Calculated properties

r2SCAN+rVV10 run on Ta2IrO7 [C2/c] finished: total magnetic moment per atom = 0.00 μB/atom
DFT (r2SCAN) run on SrGePN3 [P2_1] finished: total magnetic moment per atom = 0.00 μB/atom
r2SCAN+rVV10 run on MoS3 [Cm] finished: total magnetic moment per atom = 0.00 μB/atom
DFT (LDA) run on SnPt2Pa [P6_3/mmc] finished: total magnetic moment per atom = 0.00 μB/atom